Simulation summary

Q: What does LDA (VWN) give for Cd4SnTe5 [I4/mmm]?
A: The N(E) within ~0.2 eV of E_F is 0.349 states/eV per atom.

Task: estimate the CAM-B3LYP result for Sc2Se2Te [Immm] (P = 4 GPa).
Answer: theoretical E_g (direct) 4.527 eV

Task: estimate the DFT-r2SCAN result for TaPtAl [F-43m] (-3.6% [110] uniaxial strain, lateral dimensions fixed).
Answer: elastic strain energy 24.72 meV per atom and uniaxial stress σ (positive in tension) -12.22 GPa

Q: What does TASK give for zinc-blende SiGe [F-43m] (at 3 GPa)?
A: The theoretical E_g (direct) is 2.853 eV.

Q: What does DFT (LDA) give for Sc2AuIn [P4/mmm] (remark: doubtful: it includes the strain energy of another functional's geometry)?
A: The E_f is -0.70 eV atom⁻¹.

Task: estimate the DFT-PBEsol result for ordered AlAs0.25Sb0.75 [P-4m2].
Answer: theoretical band-gap energy 0.83 eV

Q: What does B1WC give for CaH2S2 [P-3m1]?
A: The theoretical band-gap energy is 4.49 eV.

Q: What does DFT-r2SCAN give for CsLaTe2 [R3m] (uniaxial [11-20] strain of +1.2%)?
A: The V/N is 44.3 Å³ per atom.

Task: estimate the DFT-HSE06 result for Ba2PdPtH8 [C2/m].
Answer: V/N 14.4 Å³ per atom

Task: estimate the DFT-r2SCAN result for Li2NaTa3O9 [P-3m1].
Answer: effective mass of electrons 0.46 m0

Q: What does DFT-PBEsol give for ordered Hg0.2Zn0.8Se0.8Te0.2 [Imm2] (remark: doubtful: the gap is so narrow that the bands may be inverted)?
A: The harmonic mean of the directional hole effective masses is 0.479 m0.

Task: estimate the DFT-r2SCAN result for AuGaO2 [R-3m].
Answer: E_f -1.33 eV atom⁻¹

Q: What does DFT-PBEsol give for NbTaV [Imma] (remark: without LO-TO splitting)?
A: The highest phonon wavenumber at q = 0 (without LO–TO splitting) is 342 cm^-1.

Task: estimate the DFT-r2SCAN result for ordered In0.2Ga0.4Al0.4N [Cm].
Answer: highest zone-center phonon frequency of the computed cell 756.6 cm^-1 and ΔH_mix relative to Ga3Al2N5 (Imm2) and In3Al2N5 (Imm2) 17.25 meV per atom

Q: What does DFT-PBEsol give for Sr3NF3 [Pm-3m]?
A: The theoretical E_g (direct) is 1.138 eV.

Q: What does rev-vdW-DF2 give for TaCoRh [C2/m]?
A: The N(E) within ~0.4 eV of E_F is 0.744 states/eV per atom.